Simulation summary

When the band of the antisymmetric Hf-O stretch of O bonded to two Hf and Mo (mixed with the skeletal bend at Mo bonded to Cl and five O; skeletal bend at Hf bonded to seven O; one mode per cell) at the reacting site after the step O-H* + MoO2Cl2 → O-MoO2Cl* + HCl on hydroxylated monoclinic HfO2(001) (bridging OH density 7.6 nm⁻²) (cell area 1.1 nm²) is calculated with rev-vdW-DF2 (remark: not checked against measurements; the product may have lower forms; less sure, as it couples to atoms that were held), the I_IR per cell (E ⊥ surface) is 42 km/mol. When Pd_{Nb} in ferroelectric lithium niobate (R3c) is calculated with DD-RSH-CAM, the nearest-neighbor Pd-O distance (charge state +5) is 1.87 Å, the off-centre displacement of the Pd atom at charge +5 is 0.69 Å, the nearest-neighbor Pd-O distance (charge state +4) is 1.87 Å, the off-centre displacement of the Pd atom at charge +4 is 0.68 Å, the nearest-neighbor Pd-O distance (charge state +2) is 1.94 Å and the off-centre displacement of the Pd atom at charge +2 is 0.29 Å. We ran DFT-HSE06 on the Hf_{Si}–Mg_{Si} pair in alpha-quartz silica (P3_221) (charge -1, spin 1/2, about C1 symmetry, nucleus: O with 1 Hf at 2.01 Å and 1 Mg at 2.03 Å, with the most spin) (remark: HSE06, which gave the structure, may spread the hole too far) and found that its isotropic ¹⁷O hyperfine constant A_iso is -43.1 MHz, its anisotropic ¹⁷O hyperfine coupling constant b (A∥ = a + 2b) is -116 MHz, its ¹⁷O quadrupole coupling constant is -14.3 MHz, its electric field gradient asymmetry parameter is 0.05, its N↑ − N↓ in the atom's Voronoi cell is 0.794 electrons and its integrated s spin density inside the atomic PAW sphere is 0.011 electrons. When an O atom (bonded to 4 In at 2.12 to 2.25 Å) in In2O3 (amorphous) (defect-free quenched configuration #7) is calculated with HSE06 on r²SCAN geometries (remark: such values missed their lab check; a learned potential made the glass), the C_Q (e²qQ/h) of ¹⁷O is 1.40 MHz. We ran RPBE//r²SCAN+rVV10 on GaN(10-10) carrying 8.1 × 10¹⁴ HF cm⁻² on a termination of one NH2 per top Ga and one H per top N (0.99 nm² surface cell) and found that its change in the vacuum level from the unmodified surface, with potentials aligned deep in the slab is -0.88 eV. When a Si dangling bond (backed by three O) with B in place of the Si near the interface of nitrided SiO2 on Si(001) (z = 5.9 Å into amorphous SiO2, with z = 0 at interface 1) is calculated with DFT-HSE06 (remark: one site in one model; shallow levels aren't counted), the single stable charge state over the full range of E_F in the Si gap is 0.00 e. We ran ωB97M-V/SMD//B3LYP-D4 on HF etching of the Si–O bond of Si(CH3)2–O in the cyclic cluster Si(CH3)2O(SiH2O)3 modelling a low-k organosilicate, in aqueous solution (3 extra explicit H2O, [etchant] = 1 M, associative pathway) (remark: this method missed its lab check; the change with temperature is unreliable) and found that its Gibbs free energy barrier at 80 °C (largest rise from the reactants or any preceding minimum) is 106.3 kJ/mol and its log10 of the pseudo-first-order Eyring rate constant per bond in s⁻¹ at 80 °C and 1 mol/L etchant is -2.9. We ran HSE06 (relaxed in HSE06) on a single N2 molecule in an interstitial position in amorphous 1:2 Ga-Zn oxide (remark: a learned potential made the glass; not checked against measurements; a lower hop is often missed; one hop doesn't show how mobile it is) and found that its standard deviation of the lowest single-hop N2 migration barrier over void-adjacent sites in charge state 0 is 0.45 eV. When the reaction [Ru(C6H4O2)2(H2O)2]⁻(aq) + C6H4O2²⁻(aq) ⇌ [Ru(C6H4O2)3]³⁻(aq) + 2 H2O (ligand, in any protonation state: catecholate) is calculated with ωB97M-V/SMD//B3LYP-D4 with no outer waters (remark: this method missed its lab check; the method's mean absolute error on like measurements is 9.3 log units), the decadic logarithm of the complexation constant at 25 °C is 20.2 and the standard reaction Gibbs energy at 25 °C is -115.1 kJ/mol. When the band of the antisymmetric deformation of CH3 bonded to N (mixed with the umbrella of CH3 bonded to N; the lower in wavenumber of 2 such; one mode per cell) at the reacting site after the step SiMe3(NMe2) → SiMe3* + NMe2* on ZrO2(-111) (monoclinic, clean surface) (cell area 1.3 nm²) is calculated with rev-vdW-DF2 (remark: such values missed their lab check in r2SCAN+rVV10; the product may have lower forms), the harmonic wavenumber is 1428 cm^-1. We ran harmonic transition-state theory on RPBE//rev-vdW-DF2 on cyclo[CH(CH2CH3)CH2CH2CH2CH2]* → cyclo[C(CH2CH3)CH2CH2CH2CH2]* + H* on Co/Si-terminated CoSi2(110) and found that its log10 of the reverse rate coefficient in s⁻¹ per surface site at 300 °C, for unit coverages of the reacting species is 7.5 and its log10 of the probability of reaction per surface impingement from the gas at 300 °C is -19.9. We ran optB88-vdW on rev-vdW-DF2 geometries on an ordered monolayer of the aminosilane C14H16F17NSi (O-H* + R-SiMe2(NMe2) → O-SiMe2R* + HNMe2, R = 1H,1H,2H,2H-perfluorodecyl) on Si(111), with one OH on each top Si atom (molecules packed at 2.23 per nm², 2 to a cell) (remark: not checked against measurements) and found that its per-molecule reaction energy ΔE_r (from the uncoated surface and gaseous reactant, ΔE_r < 0 favorable) is -1.95 eV. We ran r²SCAN+rVV10//rev-vdW-DF2 on solid La(C13H28N3)3 (C13H28N3 has SMILES CC(C)N=C([N-]C(C)C)N(C(C)C)C(C)C) (P21/c molecular solid, 4 f.u. in each primitive cell, hypothetical packing borrowed from the analogous cerium compound) (remark: the same calculation in rev-vdW-DF2 missed its lab check on differences between like compounds) and found that its sublimation energy at 0 K without ZPE is 191.7 kJ/mol and its ΔH_sub(298 K) estimated as ΔE_static − 2RT is 186.7 kJ/mol. When Be on Al's site next to Si on Al's site in wurtzite AlN (P63mc) (charge +1, spin 1/2, about Cs symmetry, nucleus: N with 3 Al at 1.89 Å, with the most spin) is calculated with DFT-HSE06, the ¹⁴N A-tensor eigenvalue of smallest magnitude is -13.7 MHz, the ¹⁴N HFC principal value A_ii (second largest in magnitude) is -13.7 MHz, the largest-magnitude principal component of the nitrogen-14 hyperfine interaction is 92.5 MHz and the core-polarization contribution to the ¹⁴N isotropic hyperfine coupling constant is -35.1 MHz. When C on N's site in β-Si3N4 (P63/m) (2c (on the threefold axis) N site, charge +1, C relaxed off the site) is calculated with DFT-PBEsol, the closest C···N contact distance among N atoms adjacent to C or to its site before relaxation is 1.66 Å, the C–N bond-stretching force constant (closest N atom among the neighbours of C and of its original site) is 2.9 eV/Å², the C–Si distance for the 3 nearest Si atoms among the neighbors of C and of its initial site is 1.91 Å and the C–Si bond-stretching force constant k (3 closest Si among the neighbours of C and of its original site) is 10.2 eV/Å². When a single aluminum vacancy near the interface of fully strained Al0.25Ga0.75N on (0001)-oriented GaN (4.2 Å into the Al0.25Ga0.75N from interface 1, the Ga face, (0001), of GaN against Al0.25Ga0.75N, at a site bonded to 4 N, Fermi level at the VBM of GaN, against fcc Al) is calculated with HISS (remark: one site in one model; a broken-symmetry spin state; a hybrid's energy for a metal is a doubtful reference; not checked against measurements), the defect formation energy E_f for q = +1 is 8.60 eV. When a vacancy of Ga next to interstitial H in β-Ga2O3 (C2/m) (on the Ga site with 4 O neighbours at a mean 1.84 Å, net spin 1 μB at charge -1 and 0 μB at charge -2, in a metastable form at charge -1) is calculated with DFT-HSE06 (remark: such values missed their lab check), the emission bandwidth at 0 K for electron capture by a center of charge -1 is 0.59 eV. When a shorted capacitor of polar (Pca21) HfO2 (001) between W(110) electrodes (8 cation planes thick, bcc W strained to fit the film, abrupt single-domain model, polarization counted from cubic fluorite, with 1/2 O added for each outermost cation at its top interface, polarized toward the top interface) is calculated with LDA on r²SCAN+rVV10 geometries (remark: not checked against measurements), the out-of-plane E-field in the film (negative if depolarizing) is 1.7 MV/cm. We ran RPBE//rev-vdW-DF2 on the reaction Ti(CH3)Cp2* → TiCp2* + CH3* on Si/Ti-terminated C54-TiSi2(131) (axes a < b < c) (remark: an adsorbate's ring lies on the surface, and has nearly left its metal) and found that its E_TS − E_IS, with the adsorbed reactant as initial state is 0.57 eV. When the reaction O-H* + AlMe2(OiPr) → O-AlMe(OiPr)* + CH4 (first ligand exchange) on wurtzite ZnO(10-10) with a hydroxylated surface: terminal OH 3.0 nm⁻², bridging OH 3.0 nm⁻², H2O 3.0 nm⁻² (1.34 nm² surface cell) is calculated with RPBE//r²SCAN+rVV10 (remark: r2SCAN+rVV10 missed its lab check on barriers), the activation energy from the adsorbed state is 0.97 eV, the apparent activation energy (TS relative to the separated reactants) is 0.41 eV and the reverse barrier height with respect to the products in their adsorbed state is 1.31 eV. When Gd_{In} in ZnInGaO4 (indium gallium zinc oxide) (R3m) (ordered structure, neutral defect, directionally averaged) is calculated with r²SCAN + T-matrix and Boltzmann transport (remark: this method missed its lab check; the real, disordered material conducts heat much less well), the critical defect density n_c for a 10% loss of lattice thermal conductivity (LTC) at room temperature is 1.1e+20 per cm³. We ran DFT-r2SCAN on an O atom (bonded to 3 In; 3.74 Å from the defect) at interstitial H (charge +1; as a hydroxyl; nearest metals Zn at 2.5 Å, In at 2.8 Å, In at 2.9 Å, In at 3.0 Å and In at 3.0 Å) in amorphous In-Ga-Zn oxide (In:Ga:Zn = 10:1:1) (remark: such values missed their lab check; a learned potential made the glass; the structure isn't a minimum in HSE06; includes a lasting rearrangement of the glass) and found that its C_Q (e²qQ/h) of ¹⁷O is 5.67 MHz and its quadrupolar asymmetry parameter η_Q is 0.62. When the first intermediate in the aqueous cleavage of the Si-O bond of Si(OH)3-OGe(OH)3 (a cluster model of SiGe's oxide) by HF with H3PO4 (3 further explicit waters, etchant at 1 mol/L, its parts already together, associative path; at this point: adduct) is calculated with ωB97M-V/SMD//B3LYP-D4, the Wiberg bond index of the Si–O bond to the leaving group is 0.51, the IAO atomic charge at the Si centre is 1.92 e, the net atomic charge of the leaving O from IAO population analysis is -0.95 e and the Wiberg bond order of the new Si–F bond is 0.50. We ran r²SCAN on HSE06 geometries on the B_{C}–Ga_{Si} pair in 4H-silicon carbide (4H polytype, charge -1, spin 1/2, on the hexagonal site of Si and the quasi-cubic site of C, about Cs symmetry, nucleus: C with 4 Si at 1.87 to 1.90 Å, 2.99 Å from the atom with the most spin, mean of 2 alike) and found that its N↑ − N↓ in the atom's Voronoi cell is 0.053 electrons. When the reaction Ir(C2H4)2(acac)* → Ir(C2H4)2* + acac* on Ir(211) precovered with 6.6 CH3 per nm² (1.82 nm² cell, acac: acetylacetonate) is calculated with optB88-vdW//rev-vdW-DF2 (remark: the same calculation in rev-vdW-DF2 missed its lab check on clean surfaces' barriers; the barrier may be far too high, as the path may not begin at the reactant's lowest pose; DFT didn't follow the whole path), the E_TS − E_IS, with the adsorbed reactant as initial state is 1.02 eV. We ran harmonic transition-state theory on r²SCAN+rVV10//rev-vdW-DF2 on HCOOH(ad) → COOH(ad) + H(ad) on Cp/Ru(0001) (Cp precoverage 1.9 × 10¹⁴ cm⁻²) (surface cell area 1.59 nm²) (remark: the same calculation in rev-vdW-DF2 missed its lab check on clean surfaces' barriers; any barrier to entering the layer is left out) and found that its base-10 logarithm of the reaction probability per incident gas molecule at 300 °C, if not blocked by the layer is 0.0. We ran r²SCAN with HSE06 band edges on Pd on Sc's site in cubic Sc2O3 (Ia-3) (on the 8a site with 6 O neighbours at a mean 2.12 Å) (remark: such peaks were too low in GaN) and found that its luminescence band maximum for radiative capture of an electron by the defect with charge 0 is 1.62 eV. When interstitial In in RuSi (Pm-3m) is calculated with PBEsol on r²SCAN geometries (remark: not checked against measurements; it pushes an atom of Si off its site), the E_sol(In) vs. bulk In is 8.09 eV. When the Si_{Ga}–Vac_{Ga} pair in zincblende gallium arsenide (F-43m) (charge -2, Cs symmetry, local vibrational mode: the 3rd highest of 3) is calculated with DFT-r2SCAN, the harmonic wavenumber is 353 cm^-1, the harmonic frequency calculated in the 64-atom host supercell with one k-point is 347 cm^-1 and the harmonic frequency with the defect's ²⁸Si replaced by ³⁰Si is 343 cm^-1. When a Cl atom (bonded to 3 La of the surface) of reacted SiMe3Cl (split into C3H9Si (on O) and Cl (on La)) on pristine (0001) facet of hexagonal-phase La2O3 (coverage = 0.83/nm2) is calculated with r²SCAN on r²SCAN+rVV10 geometries (remark: other products may be lower), the Cl Bader charge (ground state) is -0.79 e. We ran DD-PBE0 on HSE06 geometries on the La_{Hf}–Vac_{O} pair in hafnon (hafnium silicate) (charge -2, spin 1/2, about Cs symmetry, nucleus: Si with 3 O at 1.70 to 1.72 Å, 2.99 Å from the atom with the most spin) and found that its N↑ − N↓ in the atom's Voronoi cell is 0.136 electrons. We ran ωB97X-D3(BJ) on the exchange reaction InCl3(g) + SiF4(g) → InCl2F(g) + SiClF3(g) and found that its entropy of reaction at 298 K and 1 bar is 23.8 J/(mol K) and its zero-point energy correction to the reaction enthalpy is -1.8 kJ/mol.